Crystal, Symmetry, System, Theory, Remark, Result, experiment
(010) CoNiGe₂ surface, "Pmc2₁, #26", 6.0 Å slab, LDA, -, surface energy σ 2.35 J/m^2, -
SnPt2S2Te2Se2, -, sheet, PBEsol, -, electron affinity (EA) 4.29 eV, -
Sb₂S₃, "C2/m, #12", "nanosheet, 2-layer", HSE06@PBE, -, VBM depth below vacuum 6.26 eV, -
(101̄0) VTaC₂ surface, "R3̄m, #166", 4.4 Å slab, PBE, -, average nearest-neighbor distance 1.982 Å; film thickness measured between the outermost atomic centers 3.442 Å; minimum interatomic distance 1.874 Å, -
Ba₃Ti₂O₇, "Fmm2, #42", "substitutional N impurity at the O site (site 3 of 3), 1 out of 14", PBE, -, total magnetic moment per cell 1 Bohr magnetons; largest local spin magnetic moment μ_spin 0.283 Bohr magnetons, -
In₃GaSe₃S, "Pm, #6", "nanosheet, 1 layer thick", r2SCAN+D3(BJ), doubtful, VBM depth below vacuum 6.31 eV, -
BN, -, nanosheet, r²SCAN, -, electron affinity (EA) 0.81 eV, -
ZrTa7C8, I4/mmm, -, PBEsol, -, DOS near E_F (about ±0.4 eV) 0.307 states/eV per atom, -
LiInSe2, Pna21, "(010) surface, 12.8 Å film", r2SCAN+rVV10, doubtful: it includes the strain energy of another functional's geometry, surface energy σ 0.51 J/m^2, -
ZrSiO₄, "I4̄m2, #119", -, PBEsol, -, static dielectric constant 4.2, "ZrSiO4 (tetragonal, I41/amd): static permittivity 12"
(110) Nb₄TiN₅ surface, "I4/mmm, #139", 6.6 Å slab, r²SCAN, doubtful: it includes the strain energy of another functional's geometry, surface energy σ 1.57 J/m^2, -
Ru₃Ga₄, "P1̄, #2", "neutral Ga vacancy defect (6-fold site), 35-site supercell", PBEsol, -, DOS near E_F (about ±0.4 eV) 0.733 states/eV per atom, -